hafnium nickel germanide (Hf₄NiGe₄) [C2/m, #12], (110) facet, 10.4 Å film
functional: r2SCAN
surface energy σ: 2.1 J/m2

cesium potassium bromide (CsK₂Br₃) [Immm, #71], (010) facet, 13.7 Å film
functional: PBEsol+D3(BJ)
remark: doubtful: it includes the strain energy of another functional's geometry
surface energy σ: 0.2 J/m2

K₂W₂O₇ (potassium ditungstate) [P2₁/c, #14], (010) facet, 20.6 Å film
functional: PBEsol
surface energy σ: 0.2 J/m2

copper hafnium sulfide (Cu₂HfS₃) [P2₁/m, #11], (100) facet, 18.1 Å film
functional: r²SCAN+D3(BJ)-ATM
surface energy σ: 0.5 J/m2

ScW [P4/nmm], (001) surface, 22.5 Å film
functional: SOGGA
remark: doubtful: it includes the strain energy of another functional's geometry
surface energy σ: 0.9 J/m2

La₈AuZn₂ intermetallic [C2/m, #12], (100) facet, 9.0 Å film
functional: PBEsol
surface energy σ: 1.0 J/m2

Zr₄Ag intermetallic [I4/m, #87], (110) facet, 5.0 Å film
functional: r2SCAN
surface energy σ: 2.1 J/m2

titanium chromium aluminum carbide (TiCrAlC) [P6̄m2, #187], (112̄0) facet, 4.4 Å film
functional: HSE06
remark: doubtful: it includes the strain energy of another functional's geometry
surface energy σ: 2.4 J/m2

Ti6BP2 [P-62m], (10-10) surface, 16.9 Å film
functional: PET-OMat-S (machine-learned potential)
surface energy σ: 2.0 J/m2

Ni₃Au₂In₂ intermetallic [R3̄m, #166], (0001) facet, 13.3 Å film
functional: r²SCAN+rVV10
surface energy σ: 1.5 J/m2

Au₉Sn intermetallic [C2/m, #12], (100) facet, 18.6 Å film
functional: r2SCAN
surface energy σ: 0.9 J/m2

hafnium chromium boride (Hf₂CrB₆) [P6/mmm, #191], (101̄0) facet, 13.8 Å film
functional: r2SCAN
remark: doubtful: it includes the strain energy of another functional's geometry
surface energy σ: 3.2 J/m2

TaNb₁₀ intermetallic [C2/m, #12], (001) facet, 14.1 Å film
functional: r2SCAN
surface energy σ: 2.4 J/m2

strontium gold nitride (Sr₂AuN) [P2₁/m, #11], (010) facet, 7.8 Å film
functional: r2SCAN
surface energy σ: 0.5 J/m2

lead tin sulfide (Pb₄SnS₅) [I4/m, #87], (100) facet, 4.6 Å film
functional: LDA
remark: doubtful: it includes the strain energy of another functional's geometry
surface energy σ: 0.5 J/m2

Co₂ZnAl₃ intermetallic [P4/mmm, #123], (110) facet, 6.1 Å film
functional: PBEsol
surface energy σ: 1.7 J/m2

SrRh2Al2 [P4/nmm], (100) surface, 8.6 Å film
functional: LDA
remark: doubtful: it includes the strain energy of another functional's geometry
surface energy σ: 1.6 J/m2

ZrIn₂Al intermetallic [I4/mmm, #139], (100) facet, 8.2 Å film
functional: r²SCAN+D3(BJ)
surface energy σ: 1.6 J/m2

Y₃Al intermetallic [Pm3̄m, #221], (311) facet, 8.5 Å film
functional: r²SCAN+SOC
remark: doubtful: it includes the strain energy of another functional's geometry
surface energy σ: 1.2 J/m2

Pt4Cu3Al [C2/m], (100) surface, 5.9 Å film
functional: HSE06
remark: doubtful: it includes the strain energy of another functional's geometry
surface energy σ: 1.9 J/m2

Ba2IrO6 [Fm-3m], (110) surface, 8.6 Å film
functional: SevenNet-l3i5 (machine-learned potential)
surface energy σ: 0.3 J/m2

NpCuPO (100) surface [P4/nmm, #129], 7.4 Å film
functional: PBEsol
surface energy σ: 1.5 J/m2

MnTiF₆ (manganese hexafluorotitanate) [Fm3̄m, #225], (001) facet, 4.0 Å film
functional: PBEsol
surface energy σ: 0.3 J/m2

Rb₂OsCl₄Br₂ (101) surface [I4/mmm, #139], 11.6 Å film
functional: r2SCAN
surface energy σ: 0.1 J/m2

HfAgZn intermetallic [P6̄2m, #189], (101̄0) facet, 6.7 Å film
functional: r2SCAN
surface energy σ: 1.7 J/m2

scandium gallium nitride (Sc₆Ga₂N) [Fm3̄m, #225], (111) facet, 5.0 Å film
functional: SOGGA
remark: doubtful: it includes the strain energy of another functional's geometry
surface energy σ: 1.5 J/m2

IrCo4Ni3 [P3m1], (11-20) surface, 3.8 Å film
functional: PBEsol
surface energy σ: 2.8 J/m2

Zr₄MnRh₃ intermetallic [P4/mmm, #123], (110) facet, 11.4 Å film
functional: HSE06
remark: doubtful: it includes the strain energy of another functional's geometry
surface energy σ: 1.1 J/m2

Zr2Ta2Rh [I4/mmm], (101) surface, 13.0 Å film
functional: r²SCAN-L
remark: doubtful: it includes the strain energy of another functional's geometry
surface energy σ: 2.2 J/m2

NiCu intermetallic [R3̄m, #166], (101̄1) facet, 6.4 Å film
functional: MEAM (force field)
surface energy σ: 1.5 J/m2

SrScPd₂Al intermetallic [I4̄m2, #119], (100) facet, 4.3 Å film
functional: HSE06
remark: doubtful: it includes the strain energy of another functional's geometry
surface energy σ: 1.0 J/m2

bismuth aluminum telluride (BiAlTe₃) [P2₁/m, #11], (110) facet, 11.1 Å film
functional: r2SCAN
surface energy σ: 0.2 J/m2